rev-vdW-DF2 run on SiCl₂/Mo(111) (remark: some starts fell apart, so it may be short-lived) finished: shortest bond from adsorbate Cl to surface Mo = 2.52 Å, shortest bond from adsorbate Si to surface Mo = 2.44 Å, Cl-Si bond length within the adsorbate = 2.30 Å